Calculations on spinel magnesium cobaltite with r2SCAN yield a bulk modulus B_0 of 215 GPa.
Calculations on AuNiY₂ (space group Amm2) (spin polarisation off) with r2SCAN yield a bulk modulus B_0 of 87 GPa.
Calculations on BaPbRa (space group Pnma) with r2SCAN+rVV10 yield a bulk modulus B_0 of 19 GPa.
With r2SCAN, we obtain for LiPt2Zn (space group P4/mmm) a bulk modulus B_0 of 153 GPa.
Calculations on Fe₃SiTi₂ (space group P6₃/mmc) with r2SCAN yield a bulk modulus B_0 of 162 GPa.
With r2SCAN+rVV10, we obtain for SbSe₂Tl (space group P1̄) a bulk modulus B_0 of 26 GPa.
Calculations on Ta3W3Ge2 (space group R32) with r2SCAN yield a bulk modulus B_0 of 244 GPa.
Calculations on CoPd₂Te₂ (space group Ibam) with r2SCAN yield a bulk modulus B_0 of 109 GPa.